According to MACE-MPA-0 (machine-learned potential), ordered SrHf0.5Zr0.5O3 (Pmm2, No. 25) has a min. optical phonon freq. at Γ (imag. as negative) of 44.64 cm^-1.